First-principles data

Crystal & Symmetry & Method & Result \\
\hline
Co3OsO8 & Immm & r2SCAN meta-GGA & crystal elongation from the Wulff construction 1.17; flatness of the crystal's equilibrium form 1.28; proportion of the equilibrium particle surface occupied by the dominant facet type 34 %; Wulff-averaged surface energy 1.317 J/m2; formation energy ΔE$_f$ for a 5 nm crystallite -1.108 eV/atom \\
C49 zirconium disilicide & - & r2SCAN meta-GGA & crystal elongation from the Wulff construction 1.1; flatness of the crystal's equilibrium form 1.12; proportion of the equilibrium particle surface occupied by the dominant facet type 26 %; Wulff-averaged surface energy 1.564 J/m2; formation energy ΔE$_f$ for a 5 nm crystallite -0.451 eV/atom; particle sphericity from the Wulff construction 0.95 \\
Ce1 Mo1 N2 & Pnma & r2SCAN meta-GGA & crystal elongation from the Wulff construction 1.07; flatness of the crystal's equilibrium form 1.05; proportion of the equilibrium particle surface occupied by the dominant facet type 35 %; Wulff-averaged surface energy 1.668 J/m2; formation energy ΔE$_f$ for a 5 nm crystallite -1.086 eV/atom; particle sphericity from the Wulff construction 0.95 \\
Ce1 O14 Zr6 & Pmm2 & r2SCAN+rVV10 & crystal elongation from the Wulff construction 1.03; flatness of the crystal's equilibrium form 1.062; particle sphericity from the Wulff construction 0.90 \\
LiSn3Te4 & I4/mmm & r2SCAN+rVV10 & crystal elongation from the Wulff construction 1.03; flatness of the crystal's equilibrium form 1; Wulff-averaged surface energy 0.33 J/m2; formation energy ΔE$_f$ for a 5 nm crystallite -0.343 eV/atom; particle sphericity from the Wulff construction 0.89 \\
Bi2 Sn3 Te6 & R$\bar{3}$m & r2SCAN+rVV10 & crystal elongation from the Wulff construction 1; flatness of the crystal's equilibrium form 2.455; proportion of the equilibrium particle surface occupied by the dominant facet type 51 %; Wulff-averaged surface energy 0.28 J/m2; formation energy ΔE$_f$ for a 5 nm crystallite -0.193 eV/atom; particle sphericity from the Wulff construction 0.81 \\
In3 Mg2 Na3 & P$\bar{6}$2m & r2SCAN+rVV10 & crystal elongation from the Wulff construction 1; flatness of the crystal's equilibrium form 1.227; proportion of the equilibrium particle surface occupied by the dominant facet type 47 %; Wulff-averaged surface energy 0.54 J/m2; formation energy ΔE$_f$ for a 5 nm crystallite -0.037 eV/atom; particle sphericity from the Wulff construction 0.95 \\
In2 Te1 & P$\bar{3}$m1 & r2SCAN+rVV10 & crystal elongation from the Wulff construction 1.01; flatness of the crystal's equilibrium form 1; proportion of the equilibrium particle surface occupied by the dominant facet type 30 %; Wulff-averaged surface energy 0.395 J/m2; formation energy ΔE$_f$ for a 5 nm crystallite -0.175 eV/atom; particle sphericity from the Wulff construction 0.95 \\